According to BEEF-vdW, Mo₂IrSi₃ (#123) (remark: without LO-TO splitting) has a highest phonon wavenumber at q = 0 (without LO–TO splitting) of 354 cm^-1.
At the DFT (PBEsol) level, Sn₄PbSeTe₄ (#160) shows an enthalpy of formation of -0.3 eV/atom.
At the DFT (PBEsol) level, HfTiTa6Si4 (Amm2) shows an enthalpy of formation of -0.7 eV/atom.
According to PET-OMat-S (machine-learned potential), Ti4ZnSiC2 (P-6m2) has a bulk elastic modulus of 136 GPa.
According to evGW@r2SCAN, ScHOSe (#11) (in the YHOSe lattice) has a calculated Eg of 4.0 eV.
According to DFT (LDA), MnCdSe₂ (#166) (in the MnHgSe₂ lattice) has a net spin moment of 0.7 μB per atom.
According to hybrid DFT (HSE06), MoIr (#123) has a calculated Eg of 0.0 eV. In the lab, MoIr (Pmma) shows a band gap of 0 eV (a metal, no gap).
According to r2SCAN+rVV10, GeSn₂Se₆ (#12) has a theoretical density of 5.710 g cm⁻³, an average nearest-neighbor distance of 2.633 Å, an a-axis lattice constant of 14.05 Å, a cell length b of 3.752 Å, a c-axis length of 9.012 Å and a conventional unit cell angle β of 106.3 degrees.